triclinic W2Sc2BC2 in P1; r²SCAN; formation enthalpy: -0.4 eV atom⁻¹
trigonal Zn2MgSeTe2 in P3m1; r²SCAN; formation enthalpy: -0.8 eV atom⁻¹
cubic RuTiSrBaO6 in F-43m, uniaxial ε_[111] = +4.5%, ε⊥ = 0; MS-PBEl; net magnetic moment μ: 0.2 μB per atom
monoclinic Al7Cu6Co in P2/m; PBEsol (remark: without LO-TO splitting); highest phonon wavenumber at q = 0 (without LO–TO splitting): 351 1/cm
Ru3NiGe4 in Pm; PBEsol; mean density of states in a window of roughly ±0.2 eV centred on EF: 0.483 states/eV per atom
Y3AgPd2Si2Ge in Amm2, +2% uniaxial strain along [100]; r²SCAN; mean density of states in a window of roughly ±0.2 eV centred on EF: 0.537 states/eV per atom; E_strain: 2.246 meV atom⁻¹; uniaxial stress σ (positive in tension): 1.827 GPa
monoclinic Hg2Zn2MgTe5 in Cm; WC (remark: doubtful: it includes the strain energy of another functional's geometry); formation enthalpy: -0.3 eV atom⁻¹
2H-BaNiO3 in P63/mmc, +2% biaxial strain in the (11-20) plane; r²SCAN (remark: doubtful); electron band mass: 1.50 mₑ